Simulation summary

| Crystal | Space group | System | Functional | Remark | Result |
|---|---|---|---|---|---|
| monoclinic Al2Ge2O7 | #12 | at p = 9 GPa | DFT-HSE06 | doubtful | hole conductivity effective mass (directional harmonic mean) 1.625 m_e |
| monoclinic TeSO4 | #15 | at p = 8 GPa | rev-vdW-DF2 | - | hole conductivity effective mass (directional harmonic mean) 1.679 m_e |
| tetragonal Cd2GeSe4 | #121 | - | GLLB-SC | doubtful | hole conductivity effective mass (directional harmonic mean) 0.796 m_e |
| monoclinic C6H14N2 | #14 | - | r2SCAN+D3(BJ)-ATM | - | hole conductivity effective mass (directional harmonic mean) 2.269 m_e |
| tetragonal ordered HfGe0.5Si0.5O4 | #82 | (001) plane strained biaxially by +1% | DFT-r2SCAN | doubtful | hole conductivity effective mass (directional harmonic mean) 1.535 m_e; E_strained − E_unstrained 2.849 meV atom⁻¹ |
| triclinic C6H14N2Te10 | #2 | - | vdW-DF3-opt2 | - | hole conductivity effective mass (directional harmonic mean) 1.221 m_e |
| NaCl | R3m | on the lattice of AgCl | DFT-r2SCAN | - | hole conductivity effective mass (directional harmonic mean) 2.067 m_e |
| rhombohedral LiBiO3 | #161 | - | DFT-PBEsol | - | hole conductivity effective mass (directional harmonic mean) 1.955 m_e; shear modulus (VRH average) 66.44 GPa; VRH Young's modulus 162.2 GPa; C11 177.4 GPa; C12 47.44 GPa |
| triclinic C4H12I4N2 | #2 | - | r2SCAN+rVV10 | - | hole conductivity effective mass (directional harmonic mean) 1.321 m_e |
| trigonal Sc2ZnGeO5 | #156 | - | AK13 | - | hole conductivity effective mass (directional harmonic mean) 2.543 m_e |
| orthorhombic C2Cl4N3Sb | #63 | - | DFT (LDA) | doubtful | hole conductivity effective mass (directional harmonic mean) 1.987 m_e |
| monoclinic ordered Hf0.25Ti0.75O2 | #8 | under biaxial strain of +2% in the (001) plane, other dimensions fixed | DFT-r2SCAN | - | hole conductivity effective mass (directional harmonic mean) 3.139 m_e; E_strained − E_unstrained 11.60 meV atom⁻¹; direction-averaged in-plane stress σip (positive for tension) 7.764 GPa |
| cubic CH4 | #217 | at p = 1 GPa | DFT-r2SCAN | doubtful | hole conductivity effective mass (directional harmonic mean) 1.607 m_e |
| rhombohedral MgCN2 | #166 | uniaxial strain ε = -3% along [0001] | rev-vdW-DF2 | - | hole conductivity effective mass (directional harmonic mean) 1.175 m_e; E_strained − E_unstrained 11.07 meV atom⁻¹; tension-positive uniaxial stress -10.43 GPa |
| monoclinic C32H22O2 | #14 | - | r2SCAN+D3(BJ) | - | hole conductivity effective mass (directional harmonic mean) 0.809 m_e |
| scheelite GdTaO4 | - | - | DFT-r2SCAN | doubtful | hole conductivity effective mass (directional harmonic mean) 2.087 m_e |